Calculated properties

PBEsol gives NiY₂Ge in No. 38 a minimum optical phonon frequency ω_min at the Γ point (imaginary modes negative) of 111.7 1/cm. r2SCAN+rVV10 gives GeSc₂Te₄ in No. 166 (+1.5% biaxial strain in the (0001) plane, other dimensions held) a minimum optical phonon frequency ω_min at the Γ point (imaginary modes negative) of 42.01 1/cm. r2SCAN gives AlPS₃Se in No. 1 (-0.8% biaxial strain in the (001) plane) a minimum optical phonon frequency ω_min at the Γ point (imaginary modes negative) of 83.44 1/cm, a mean clamped-ion dielectric constant of 5.031 and a static refractive index n(0) averaged over directions of 2.243. vdW-DF-C09 predicts that Sr₂KSbO in No. 123 has a minimum optical phonon frequency ω_min at the Γ point (imaginary modes negative) of 62.51 1/cm.